First-principles data

compound; case; functional; remark; result
a-InGaZnO₄ at a low density of 5.53 g/cm³; "O atom (bonded to 2 In and 1 Ga; 3.20 Å from the defect) at an O vacancy (charge 0; the missing O was bonded to 2 In, 1 Ga and 1 Zn; nearest metals Zn at 1.5 Å, Ga at 1.6 Å, In at 2.3 Å, In at 2.6 Å and Zn at 3.8 Å)"; LAK on r2SCAN geometries; "such values missed their lab check; a learned potential made the glass"; quadrupole coupling C_Q of ¹⁷O 3.09 MHz
a-In–Ga–Zn–O with cation ratio In:Ga:Zn = 3:1:1; "O atom (bonded to 1 In and 2 Zn; to 2 In and 2 Zn without the defect; 2.84 Å from the defect) at an O vacancy holding one H (charge +1; as H on metal; the missing O was bonded to 1 In and 3 Zn; nearest metals Zn at 2.0 Å, Zn at 2.1 Å, Zn at 2.4 Å, In at 2.5 Å and In at 3.0 Å)"; r²SCAN; "such values missed their lab check; a learned potential made the glass; the sign means little, as η is near 1"; "quadrupole coupling C_Q of ¹⁷O -2.80 MHz; field-gradient asymmetry η 0.94"